DFT results

[SevenNet-0 (machine-learned potential)] O7 Sc2 Si1 Ti1 in Cm (remark: without LO-TO splitting): maximum zone-center phonon frequency (no LO-TO splitting) = 948 cm⁻¹
[GGA-PBE] Cd5 Se6 Zn1 in R3: lattice parameter a = 7.491 angstrom, lattice parameter c = 21.20 angstrom
[PET-OMat-S (machine-learned potential)] Al3 As2 P1(11-20) surface in P3m1, 4.0 Å slab: surface energy = 0.6 J/m²
[r2SCAN meta-GGA] Cu1 Te1, Se dopant on a Te site in a sheet, 1 in every 16 substituted: mean density of states in a window of roughly ±0.4 eV centred on E_F = 0.356 states/eV per atom
[GGA-PBEsol] Ge1 Mg4 N8 Si2 Sn1 in P1: mass density = 4.049 g/cm3, nearest-neighbor distance averaged over all atoms = 1.856 angstrom, lattice parameter a = 5.161 angstrom, lattice parameter b = 5.494 angstrom, lattice parameter c = 6.607 angstrom, average distance d_avg from Ge to the 4 nearest atoms = 1.879 angstrom
[revPBE] WGeSi in I4mm, (110) surface, 11.6 Å film (remark: doubtful: it includes the strain energy of another functional's geometry): surface energy = 1.9 J/m²
[MACE-MPA-0+D3(BJ) (machine-learned potential)] ordered Sb2S1.5Te1.5 in Cm: E_f = -0.2 eV per atom
[GGA-PBEsol] zinc-blende Sn0.5Ge0.5, neutral Sn vacancy, calculated in a cell of 32 atoms: mean density of states in a window of roughly ±0.4 eV centred on E_F = 0.297 states/eV per atom